Simulation summary

When NdAsO4 (neodymium arsenate) (space group P2_1/c, monoclinic) is calculated with PBEsol, the energy to promote an f electron to empty band states (Hubbard-I limit) is 7.4 eV.

When Sm6Ge2RuS14 (space group P3) is calculated with PBEsol, the energy to promote an f electron to empty band states (Hubbard-I limit) is 6.7 eV.

When NaU2Hf4P7 (space group P-6m2, hexagonal) is calculated with PBEsol, the energy to promote an f electron to empty band states (Hubbard-I limit) is 3.4 eV.

We ran PBEsol on SrPb2NdGaTi3O12 (space group P1, triclinic) and found that its energy to promote an f electron to empty band states (Hubbard-I limit) is 6.7 eV.